Simulation summary

Formula & Symmetry & Case & Method & Remark & Result \\
\hline
CoCuAl2 & P4/mmm & - & r²SCAN & - & lowest optical-branch frequency at the BZ center (negative for an imaginary mode) 162.5 cm⁻¹ \\
thallium manganese tin telluride (Tl2MnSnTe4) & I-42m, tetragonal & - & GAM & - & magnetic moment per atom 0.00 μ_B/atom \\
intermetallic Co5Fe & Cmmm, orthorhombic & - & BLYP & doubtful: it includes the strain energy of another functional's geometry & formation energy per atom 0.02 eV per atom \\
intermetallic Ta3Co & Cmmm, orthorhombic & under 8 GPa pressure & optB88-vdW & - & near-Fermi-level density of states (DOS, window half-width ≈ 0.2 eV) 1.098 states/eV per atom; avg. Fermi velocity v_F 3.072 10⁵ m/s \\